compound, symmetry, system, method, remark, result
AgZn4, Immm, "(110) surface, 9.2 Å film", MGGAC, -, theoretical band gap 0.00 eV
Fe4PdNi7, P-1, "neutral Ni-on-Fe antisite (next to 3 Fe, 8 Ni and 1 Pd), 24-atom cell", DFT-r2SCAN, -, mean outward shift of the defect site's first shell of neighbours -0.009 Å; largest shift of a host atom 0.085 Å
La3Pd, "Cmcm, orthorhombic", "neutral lanthanum interstitial (La_i), in the palladium-rich limit, using a cell of 24 atoms", vdW-DF2, doubtful: it includes the strain energy of another functional's geometry, formation energy 3.86 eV
La2SSeTe4, -, 2D sheet, DFT-HSE06, -, density of states within about 0.4 eV of the Fermi level 0.143 states/eV per atom
In2S4Te, "I4/m, tetragonal", -, DFT-PBEsol, -, volume 25.4 Å³/atom
(0 1 0)-oriented O4ScW surface, "Cmmm, orthorhombic", 3.5 Å slab, DFT-r2SCAN, -, density of states within about 0.2 eV of the Fermi level 0.521 states/eV per atom
(1 0 0)-oriented H5NiSr2 surface, "I4mm, tetragonal", 10.3 Å slab, DFT-PBEsol, -, work function 2.27 eV
AlMo3Nb3Pt, "R3, rhombohedral", "substitutional lead impurity at the aluminum site (Pb_Al), 1 of 4 replaced", r2SCAN+SOC, -, density of states within about 0.4 eV of the Fermi level 0.971 states/eV per atom
Bi2SbTe, "R-3m, rhombohedral", -, MACE-MPA-0 (machine-learned potential), -, volume 33.4 Å³/atom
In2GaAs2Sb, I-4m2, "(100) surface, 10.7 Å film", r2SCAN+rVV10+SOC, doubtful: it includes the strain energy of another functional's geometry, surface energy 0.63 J/m2
(11-20)-oriented Bi2NiPt surface, "P-3m1, trigonal", 6.4 Å slab, DFT-HSE06, -, work function 4.52 eV
Cu2S3Zr, "P21/m, monoclinic", -, r2SCAN+D3(BJ), -, formation energy -1.00 eV/atom
(1 0 0)-oriented Ba2Se4Ti surface, "I4/mmm, tetragonal", 12.3 Å slab, DFT-PBEsol, -, surface energy 0.45 J/m2
Cd3Zn3Te2S2Se2, Cm, -, DFT-r2SCAN, -, mean electron effective mass 0.12 m_e
CuRh3Ti2, "P-3m1, trigonal", "neutral rhodium vacancy (V_Rh) (next to 3 Cu, 6 Rh and 5 Ti), cell size N_atoms = 36", DFT-PBEsol, -, density of states within about 0.4 eV of the Fermi level 0.481 states/eV per atom
MoNi6Sc, "Pmm2, orthorhombic", "substitutional chromium impurity at the molybdenum site (Cr_Mo), 1 of 4 replaced", PET-OMat-S (machine-learned potential), -, substitution energy 0.57 eV